Computed values

According to PBEsol, Ga<sub>2</sub>Al<sub>4</sub>P<sub>3</sub>N<sub>3</sub> in P3m1, no. 156 has a lowest optical-branch frequency at the BZ center (negative for an imaginary mode) of 52.66 cm^-1. At the LDA level, BaIn<sub>2</sub> in P6/mmm, no. 191 shows a formation energy of -0.53 eV/atom. At the PBEsol level, 1T-PdTe<sub>2</sub> (uniaxially strained by -2% along [11-20]) shows a lowest optical-branch frequency at the BZ center (negative for an imaginary mode) of 79.73 cm^-1. According to r2SCAN+SOC, Sc3AsS2 in P-3m1 has a formation energy of -1.98 eV/atom. According to HSE06+D3(BJ), Hf<sub>4</sub>VS<sub>6</sub>Se<sub>4</sub> in P3m1, no. 156 (fixed Hf<sub>4</sub>ZrS<sub>6</sub>Se<sub>4</sub> cell) (remark: doubtful: the run may have ended in a false, metastable or unconverged electronic or spin state) has a computed bandgap energy of 0.00 eV. According to HSE06, Cs<sub>2</sub>VMnF<sub>6</sub> in Fm-3m, no. 225 (fixed Rb<sub>2</sub>VMnF<sub>6</sub> cell) (remark: without LO-TO splitting) has a maximum zone-center phonon frequency (no LO-TO splitting) of 483 cm^-1. According to PBEsol, Na2PdH6 in Fm-3m has a total (electronic + ionic) dielectric constant of 7.4. At the LAK level, ScHfCu<sub>2</sub> in I4/mmm, no. 139 (remark: doubtful: it includes the strain energy of another functional's geometry) shows a formation energy of -0.12 eV/atom. At the HSE06 level, Cs<sub>2</sub>RbTlCl<sub>4</sub> in I4/mmm, no. 139 (uniaxially strained by +2% along [001]) shows an atomic volume of 40.4 Å^3/atom. At the PBEsol level, K<sub>2</sub>TeS<sub>2</sub> in Cmc2<sub>1</sub>, no. 36 shows a formation energy of -0.84 eV/atom. According to vdW-DF-cx, HfZrCSe in R3m (on the lattice of HfZrCS) has a DOS near E<sub>F</sub> (about ±0.2 eV) of 0.097 states/eV per atom. According to LDA, AlBN<sub>2</sub> in Pm, no. 6 (uniaxially strained by +1% along [100]) has a uniaxial normal stress (compression negative) of 1.443 GPa.